Simulation summary

## orthorhombic MgAg2GeSe4 [Ama2, #40]
revTPSS results
remark: doubtful: it includes the strain energy of another functional's geometry
enthalpy of formation: -0.3 eV atom⁻¹

## orthorhombic LiHfNO [Pmmn, #59]
MACE-MPA-0 (machine-learned potential) results
enthalpy of formation: -2.3 eV atom⁻¹

## rhombohedral Rb5CuBiAs [R3m, #160]
vdW-DF-cx results
remark: doubtful: it includes the strain energy of another functional's geometry
enthalpy of formation: -0.4 eV atom⁻¹

## monoclinic C14H10N2 [P2_1/c, #14]
HSE06+D3(BJ) results
remark: doubtful: it includes the strain energy of another functional's geometry
enthalpy of formation: 0.0 eV atom⁻¹